Simulation summary

[HSE06] β-Ga2O3 [C2/m, No. 12], Li_{Ga}-Ti_{Ga} pair, charge 0, spin 1/2, on the Ga site with 4 O at a mean 1.84 Å and the Ga site with 6 O at a mean 2.00 Å, about C1 symmetry, nucleus: Ga with 4 O at 1.82 to 1.86 Å, 3.3 Å from the atom with the most spin (remark: the isotropic part lacks core polarization): isotropic hyperfine parameter a(⁶⁹Ga) = -16.0 MHz, dipolar hyperfine coupling T(⁶⁹Ga) (A∥ = A_iso + 2T) = 0.48 MHz
[HSE06] GaP, Au_{Ga}, charge -1, spin 1/2, about Cs symmetry, nucleus: Ga with 4 P at 2.35 to 2.38 Å, 5.87 Å from the atom with the most spin, mean of 2 alike (remark: the isotropic part lacks core polarization): isotropic hyperfine parameter a(⁶⁹Ga) = 35.1 MHz, dipolar hyperfine coupling T(⁶⁹Ga) (A∥ = A_iso + 2T) = 5.64 MHz